Calculated properties

DFT (r2SCAN) run on orthorhombic GaMg₂N₄Sb in Pmn2₁, no. 31, indium atom occupying a magnesium lattice site (In_Mg), 1/8 substitution finished: lattice parameter along the a axis = 6.627 Å, b lattice parameter = 5.895 Å, cell length c = 5.383 Å, ⟨d⟩ from the doped site to its 4 NNs = 2.157 Å, change in cell volume per atom = 2.403 %
DFT-PBEsol run on monoclinic Bi₂GeO₅ in Cm, no. 8, nitrogen atom occupying an oxygen lattice site (N_O) (site 3 of 4), 1/20 substitution finished: lattice parameter along the a axis = 7.521 Å, b lattice parameter = 8.218 Å, cell length c = 5.592 Å, mean distance between the dopant and the closest atom = 1.825 Å, change in cell volume per atom = 0.241 %
DFT (r2SCAN) run on tetragonal GaIrZr₄ in I422, no. 97 finished: lattice parameter along the a axis = 6.666 Å, cell length c = 5.413 Å
hybrid DFT (HSE06) run on monoclinic NaPS₃ in P2₁/m, no. 11 finished: lattice parameter along the a axis = 6.886 Å, b lattice parameter = 8.039 Å, cell length c = 9.134 Å